Cd2Mn3SSe4 in R3m / r2SCAN meta-GGA (remark: not the ground state) / average volume per atom: 26.3 A^3/atom